We ran rev-vdW-DF2 on SiClF₃(ads) on NbSi₂(10-12) with Si termination and found that its F-Si bond length within the adsorbate is 1.58 Å and its Si-Cl bond length within the adsorbate is 2.01 Å.

When gaseous AlH2(OiPr)⁻ (doublet, anion of: dihydrido(isopropoxo)aluminium) is calculated with ωB97X-D3(BJ), the shortest Al-H distance (center to ligand) is 1.631 Å, the longest Al-H distance (center to ligand) is 1.643 Å, the Al-O distance is 1.781 Å, the H-Al-H angle is 113 degrees, the smallest H-Al-O angle is 108 degrees and the largest H-Al-O angle is 109 degrees.

When the etch step *WO + *F → WOF(g) (the W is an adatom, and takes F from the terrace) on W(110) bearing 3.5 terrace F per nm² (1.13 nm² supercell) is calculated with RPBE//r2SCAN+rVV10 (remark: not checked against measurements; a higher saddle may lie on the way; the saddle may be that of another motion), the activation barrier is 0.27 eV and the reverse barrier (from the adsorbed products) is 1.18 eV.

We ran LAK on r2SCAN geometries on an O atom (bonded to 2 In and 1 Zn; 3.19 Å from the defect) at interstitial H (charge -1; as a hydroxyl; nearest metals Zn at 2.5 Å, In at 2.6 Å, In at 2.7 Å, Zn at 2.8 Å and In at 2.8 Å) in non-crystalline In-Zn oxide of metal composition In:Zn = 1:1 (remark: such values missed their lab check; a learned potential made the glass; it may ionize in a larger cell; metals trap two of the electrons, and in HSE06 such forms are almost never as stable as charge +1; includes a lasting rearrangement of the glass) and found that its quadrupole coupling C_Q of ¹⁷O is 3.45 MHz.

We ran r2SCAN+rVV10 on the etch step (*CH2)2(*O)SiF + HF(g) + HF(g) → (*CH2)(*O)SiF2 + *CH3 + HF(g) (HF breaking the Si-C back bond, with a second HF as the proton's relay; CH2 in place of two of the site's O neighbours) on α-cristobalite SiO2(101) with 4.9 single silanols per nm² (1.63 nm² cell) and found that its Bader charge of the reacting Si atom at the transition state is 3.19 e and its Bader charge of the reacting C atom at the transition state is -1.43 e.

When gaseous Bi(NH2)⁻ (doublet, anion of: amidobismuth) is calculated with ωB97X-D3(BJ), the Hirshfeld charge on the Bi atom is -0.67 e, the Hirshfeld charge on the amido ligand is -0.33 e, the Hirshfeld spin population on the Bi atom is 0.92 and the Hirshfeld spin population on the amido ligand is 0.08.

When the reaction Mo(C6H6)* → Mo(cyclo[CCHCHCHCHCH])* + H* on Mo(111) is calculated with harmonic transition-state theory on optB88-vdW//rev-vdW-DF2 (remark: the same calculation in rev-vdW-DF2 missed its lab check on barriers), the log10 of the forward rate constant in s⁻¹ (200 °C) is 4.6, the log10 of the forward rate constant in s⁻¹ (300 °C) is 5.9, the log10 of the forward rate constant in s⁻¹ (400 °C) is 6.9 and the log10 of the backward rate constant in s⁻¹ (300 °C, per site at unit coverages) is 4.5.

We ran r2SCAN + a Boltzmann size-effect model on Al₂CaZn₂ [I4/mmm, no. 139] (single-crystalline, (111) top surface, I ∥ [1-10], specularity parameter p = 0 at all surfaces) (remark: not checked against measurements; its bulk resistivity comes from a calculation that missed its lab check) and found that its thin-film resistivity at 295 K (5 nm thick) is 18.9 μΩ cm, its thin-film resistivity at 295 K (10 nm thick) is 13.5 μΩ cm and its thin-film resistivity at 295 K (20 nm thick) is 10.5 μΩ cm.

We ran r2SCAN+rVV10 on free-standing wz-AlN(11-20) (bulk space group P6_3mc, thickness of 10 cation layers) (ε∥ = +2% (biaxial), no surface passivation) (remark: not checked against measurements) and found that its spacing between cation layers 1 and 2 (counted from the surface, mean of both faces) is 1.277 Å, its spacing between cation layers 2 and 3 (counted from the surface, mean of both faces) is 1.602 Å, its spacing between cation layers 3 and 4 (counted from the surface, mean of both faces) is 1.518 Å, its spacing between cation layers 4 and 5 (counted from the surface, mean of both faces) is 1.540 Å and its spacing between cation layers 5 and 6 (counted from the surface, mean of both faces) is 1.531 Å.

When SiC* → C* + Si* on Ru(0001) is calculated with r2SCAN+rVV10//rev-vdW-DF2 (remark: not checked against measurements), the reaction energy (each species adsorbed separately) is -0.44 eV.

We ran r2SCAN ΔSCF on r2SCAN+rVV10 geometries on a surface Si atom (bonded to 3 Si, and to S of the adsorbate; 0.2 Å below the adsorbate-free surface's top heavy atom) beside reacted MeSH (split into CH3S (on Si) and H (on Si)) on clean Si(100)-p(2×2) with buckled dimers (coverage = 0.85/nm2) (remark: its lab check passed, but had no case like this; other products may be lower) and found that its core-level Si 2p3/2 binding energy (from the vacuum level of the adsorbate-free surface, calibrated to one measured line) is 104.87 eV, its core-level Si 2p3/2 binding-energy shift (relative to the substrate's own line) is 0.63 eV, its initial-state part of the Si 2p3/2 shift (relative to the substrate's own line) is 0.45 eV and its final-state (screening) part of the Si 2p3/2 shift (relative to the substrate's own line) is 0.18 eV.

We ran r2SCAN-D4//ωB97X-D3(BJ) on the gas-phase dissociative ionization e⁻ + MoO2(OiPr) → MoO2 + OiPr⁺ (rearranged) + 2 e⁻ (remark: not checked against measurements) and found that its thermochemical threshold energy at 0 K is 10.18 eV.

When a Ga atom (bonded to 5 O at 1.83 to 2.06 Å) in a-InGaZnO₄ at a low density of 5.53 g/cm³ (pristine, quenched model 6) is calculated with r2SCAN with semicore states (remark: such values missed their lab check; a learned potential made the glass), the quadrupole coupling C_Q of ⁷¹Ga is -17.2 MHz.

When interstitial N₂ in amorphous In-Ga-O (In:Ga = 1:1) (mean for sites next to voids, Fermi energy at the conduction band edge, with respect to gaseous N₂) is calculated with r²SCAN (remark: a learned potential made the glass; not checked against measurements; without dispersion), the formation energy (charge 0) is 1.12 eV.

When H₂O on alpha-Al₂O₃(0001) bearing 5.1 singly coordinated OH and 5.1 bridging OH per nm² (molecular adsorption, coverage 0.73 nm⁻²) is calculated with HSE06-D3//r2SCAN+rVV10 (remark: not checked against measurements), the adsorption energy (negative if bound) is -0.97 eV.

We ran r²SCAN on a Si dangling bond with two Ge back bonds and one O back bond near the interface between a HfO₂/SiO₂ stack and Si₀.₇₅Ge₀.₂₅(001) strained to the Si lattice constant (0.4 Å into the Si0.75Ge0.25 from interface 4, the lower (001) face of Si0.75Ge0.25 against SiO2, total charge 0, reaction: among the atoms of Si• + H2S, a step that breaks Hf-S and forms Si-S and Hf-H) (remark: one path at one site in one model; a more direct path may be much lower; not checked against measurements) and found that its energy of the transition state relative to the neutral dangling bond alone and H2S in the gas is 0.01 eV.

When the K + Ru system (two neutral atoms in free space) (lowest-energy state found, with respect to the isolated atoms) is calculated with scalar-relativistic CCSD(T) (remark: not checked against measurements), the interaction energy (0.3 Å apart) is 5888.1 eV, the interaction energy (0.35 Å apart) is 4051.0 eV, the interaction energy (0.4 Å apart) is 2808.4 eV, the interaction energy (0.45 Å apart) is 2015.4 eV, the interaction energy (0.5 Å apart) is 1487.2 eV and the interaction energy (0.6 Å apart) is 858.9 eV.

When fcc Ir Σ11 (113)[1-10] symmetric tilt grain boundary containing S solute (A = 0.86 nm² per solute) is calculated with r²SCAN (remark: only its sign was checked against measurements), the Rice-Wang change in the work of separation per solute atom (negative if embrittling) (solute at its most stable site on either fracture surface) is -4.09 eV and the change in the work of separation per area (solute at its most stable site on either fracture surface) is -0.76 J/m².

We ran r²SCAN on AuGaHf [P-6m2, no. 187] (r2SCAN-optimized geometry) and found that its mean Fermi velocity is 4.57 ×10⁵ m/s.

We ran PBE0-D3(BJ)//ωB97X-D3(BJ) on the product complex of the gas-phase protolysis Rh(CH2CHCH2)3 + H2O2 → Rh(CH2CHCH2)2(OOH) + CH3CHCH2 (singlet) (remark: not checked against measurements) and found that its enthalpy at 298 K relative to the separated reactants is -4.4 kJ/mol.

We ran HSE06 on r2SCAN geometries on an O atom (neighbours Ga at 1.86 Å (which has 4 O), Zn at 1.89 Å (5 O), Ga at 1.92 Å (3 O), Zn at 2.41 Å (5 O); 2.72 Å from the defect) at an O vacancy (charge +1; the missing O was bonded to 2 Ga and 1 Zn; nearest metals Ga at 1.6 Å, Zn at 2.6 Å, Ga at 2.7 Å, Ga at 2.9 Å and Ga at 3.1 Å) in amorphous In-Ga-Zn oxide (In:Ga:Zn = 1:2:1) (remark: not checked against measurements; a learned potential made the glass; this form is never the stable one in HSE06) and found that its isotropic ¹⁷O hyperfine coupling is -76.5 MHz, its principal ¹⁷O hyperfine value (smallest in size) is -65.3 MHz, its principal ¹⁷O hyperfine value (middle in size) is -65.7 MHz and its principal ¹⁷O hyperfine value (largest in size) is -98.5 MHz.

When the reaction B-O + H2 → B-H + H-O of one molecule with one B-O bond in Si₂₈B₆P₄O₇₅ model of BPSG with three B and two P for every 14 Si (at a representative 1.37 Å B–O bond, attacked B coordinated by 3 O, leaving O by 1 B and 1 Si, B–O–Si angle 138°) is calculated with r2SCAN+rVV10 (remark: this method missed its lab check on reaction energies; the glass is a bond-switching model), the reaction energy (from the free gas and the empty glass, negative if favourable) is 0.92 eV.

We ran PBE0-D3(BJ) on the gas-phase reaction Nb(iBu)Cl4 → NbCl4 + iBu (remark: not checked against measurements) and found that its bond dissociation enthalpy at 298 K is 152.4 kJ/mol and its reaction entropy at 298 K and 1 bar is 206 J/(mol K).

We ran r2SCAN on r2SCAN+rVV10 geometries on a Cl atom (in Cl4Si2; bonded to Si, and to Hf of the surface; one of 2 alike) of reacted Si2Cl6 (split into Cl4Si2 (on Hf and O) and 2 × Cl (on Hf)) on pristine (-111) facet of m-HfO₂ (coverage = 0.76/nm2) (remark: other products may be lower) and found that its Bader charge of Cl (ground state) is -0.72 e, its Bader charge of Cl (with the core hole, counting its charge) is 0.01 e and its adsorbate's gain of Bader electrons with the core hole (which overstates the charge transfer) is 0.17.